Crystal; Symmetry; Case; measured; Method; Remark; Result
PbCdTe2; #8; -; -; PBEsol; -; directionally averaged hole effective mass (harmonic mean) 0.542 m0
Ti2W2CoCu3; #107; -; -; MACE-MPA-0 (machine-learned potential); -; cell volume per atom 14 Å³/atom
Ge2Bi2STe4; R3m; -; -; r²SCAN+rVV10; doubtful: it includes the strain energy of another functional's geometry; formation enthalpy -0.1 eV per atom
SnSi5C6; #156; -; -; PW91; doubtful: it includes the strain energy of another functional's geometry; formation enthalpy 0.0 eV per atom
Cs4CrSbO5; Cm; -; -; PBE+U; -; formation enthalpy -1.8 eV per atom
Be3B2O6; P42/mnm; -2% uniaxial strain along [100]; -; LDA; -; calculated direct band gap 7.799 eV
PdNiSi2; #11; under biaxial strain of +0.75% in the (001) plane; -; PBEsol; -; "longest Pd–neighbour distance in the first coordination sphere 2.826 Å; perpendicular strain ε_⊥ along the (001) normal -0.792 %"
hafnium monocarbide; #160; under biaxial strain of -2.4% in the (11-20) plane; -; PBEsol; -; perpendicular strain ε_⊥ along the (11-20) normal 3.755 %
Lu2FeAlO6; #87; -; -; TPSS; not the ground state; "density of states N(E) averaged over approximately E_F ± 0.2 eV 0.412 states/eV per atom; spin polarisation in the vicinity of the Fermi level -100 %; maximum local spin moment 0.879 μB"
Pb4Nb2O9; P-3m1; at 8 GPa; -; PBE; -; m_e* 0.64 m0
brezinaite (Cr3S4); #12; -; ordered moment 2.3 μB (monoclinic, for Cr, neutron diffraction); PBE; not the ground state; "density of states N(E) averaged over approximately E_F ± 0.2 eV 0.389 states/eV per atom; spin polarisation in the vicinity of the Fermi level 11.95 %; maximum local spin moment 2.908 μB"
wurtzite cadmium telluride; #186; -; CdTe (F-43m): formation enthalpy -102 kJ/mol (293 K); PBE; -; formation enthalpy -0.5 eV per atom
AgCu2I3; I-4m2; -; -; HSE06; -; calculated band gap E_g 2.5 eV
Zr5SiN8; #166; -; -; PET-OMAD-S (machine-learned potential); -; cell volume per atom 12 Å³/atom
Si2CO6; #21; -; -; PBE; -; formation enthalpy -2.0 eV per atom
Ge3Sn; #115; under biaxial strain of -2% in the (100) plane; -; PBE; -; cell volume per atom 26 Å³/atom
PbCdPF; #129; -; -; LDA; -; m_e* 0.24 m0
Sr2TiTaO6; P4/mmm; +1.5% biaxial strain in the (001) plane; -; PW91; -; density of states N(E) averaged over approximately E_F ± 0.2 eV 0.211 states/eV per atom
Ti2AlO4; Fd-3m; -; -; GFN1-xTB (tight binding); -; density of states N(E) averaged over approximately E_F ± 0.4 eV 1.224 states/eV per atom
Bi2SeTe2; -; sheet; -; HSE06; -; electron affinity 4.6 eV
Cd3B2Sn3C2; #187; -; -; PET-OMAD-S (machine-learned potential); -; bulk modulus B_0 87 GPa
In2GaAlN4; #156; -; -; PBE; -; "a 3.371 Å; lattice parameter c 11.04 Å; ρ_calc 5.843 g/cc; mean nearest-neighbour (NN) spacing 2.012 Å"
Mg2SnSiO6; #146; [0001] axis strained uniaxially by -1.5%; -; rigid-ion Morse (force field); -; "E(ε) − E(0) 1.659 meV/atom; uniaxial stress σ (positive in tension) -3.461 GPa"
MnFe2Ni9; P-3m1; -3% biaxial strain in the (0001) plane; -; PBEsol; -; cell volume per atom 10 Å³/atom